DFT results

Calculations on the F-Ti pair (F_C–Ti_Si) in 4H-SiC (4H polytype, charge 0, spin 1/2, on the hexagonal site of Si and the quasi-cubic site of C, about Cs symmetry, nucleus: Ti with 3 C at 1.99 to 2.08 Å and 1 F at 2.02 Å, part of the defect and with the most spin) with PBEsol on HSE06 geometries yield an atomic spin population (Voronoi partitioning) of 0.438 electrons.
With PBEsol on HSE06 geometries, we obtain for the Sr-W pair (Sr_Hf–W_Hf) in monoclinic HfO2 (P21/c, #14) (charge +1, spin 1/2, about C1 symmetry, nucleus: Hf with 7 O at 1.97 to 2.56 Å, 2.08 Å from the atom with the most spin) (remark: this charge is never the stable one) an atomic spin population (Voronoi partitioning) of -0.010 electrons.